DFT results

Q: What does WC give for Al4 Ni3 (space group C2/m)?
A: The density of states within about 0.2 eV of the Fermi level is 0.494 states/eV per atom.

Task: estimate the AM05 result for Bi1 Te1 Th1 (space group P4/nmm).
Answer: density of states within about 0.2 eV of the Fermi level 0.472 states/eV per atom

Task: estimate the GGA-PBEsol result for Ge1 Ni2 (space group P6$_3$/mmc).
Answer: density of states within about 0.2 eV of the Fermi level 0.599 states/eV per atom

Q: What does GGA-PBEsol give for Ag1 Ga1 Mg1 Pt1 (space group F$\bar{4}$3m) (4 GPa)?
A: The density of states within about 0.2 eV of the Fermi level is 0.303 states/eV per atom and the mean Fermi velocity is 10.65 10⁵ m/s.

Task: estimate the GGA-PBE result for Ba1 P1 Pd2 Sb1 (space group P4mm).
Answer: density of states within about 0.2 eV of the Fermi level 0.361 states/eV per atom

Q: What does r²SCAN give for Hf3 N4 Ti1 (space group R$\bar{3}$m) (+1% (0001) biaxial strain)?
A: The density of states within about 0.2 eV of the Fermi level is 0.314 states/eV per atom, the energy relative to the unstrained cell is 3.211 meV/atom and the mean in-plane stress, positive in tension is 4.806 GPa.

Task: estimate the GGA-PBE result for rocksalt CdTe.
Answer: density of states within about 0.2 eV of the Fermi level 0.440 states/eV per atom, mean Fermi velocity 5.422 10⁵ m/s, shear modulus (Hill average) 19.40 GPa, Young's modulus (Hill average) 51.13 GPa, elastic constant C11 83.12 GPa and elastic constant C12 28.73 GPa
Experimentally, CdTe (F-43m) has a shear modulus of 14.2 GPa. Experimentally, CdTe (zincblende, F-43m) has a Young's modulus of 37 GPa.

Q: What does GGA-PBEsol give for tetragonal LaC$_2$ (space group I4/mmm) (8 GPa)?
A: The density of states within about 0.2 eV of the Fermi level is 0.312 states/eV per atom, the mean Fermi velocity is 7.880 10⁵ m/s, the Drude plasma energy (mean over directions) is 6.075 eV, the Drude plasma energy (in the basal plane) is 5.671 eV, the Drude plasma energy (along c) is 6.811 eV and the resistivity times mean free path, ρλ (mean over directions) is 11.78 10⁻¹⁶ Ω m².

Q: What does vdW-DF-cx give for Li2PbSbBi (space group P4mm)?
A: The density of states within about 0.2 eV of the Fermi level is 0.439 states/eV per atom.

Task: estimate the GGA-PBEsol result for Mo3 Re7 (space group P3m1).
Answer: density of states within about 0.2 eV of the Fermi level 0.983 states/eV per atom

Q: What does LDA give for Mo1 Nb1 S6 W1 (space group Cm) ((010)-plane biaxial strain: +3%, cell clamped out of plane)?
A: The density of states within about 0.2 eV of the Fermi level is 0.300 states/eV per atom.

Q: What does GGA-PBE give for HfZr3Si3Ge (space group Pm) (on the lattice of HfTi3Si3Ge)?
A: The density of states within about 0.2 eV of the Fermi level is 0.224 states/eV per atom.